DFT results

## Li2CoNiO4 [C2/m]
MACE-MPA-0 (machine-learned potential) results
volume: 8.8 Å³/atom